SiC (P63mc), interstitial B at the Si core of the basal 90° Shockley partial, 4H polytype, Burgers vector 1/3⟨1-100⟩, line along ⟨11-20⟩, glide plane (0001), core structure: glide set, with the double-period reconstruction, one defect per 12.3 Å of line
functional: r²SCAN
distance from B to its nearest atom (in the bulk, charge +1): 1.74 Å
Löwdin charge of B (in the bulk, charge +1): -0.25 e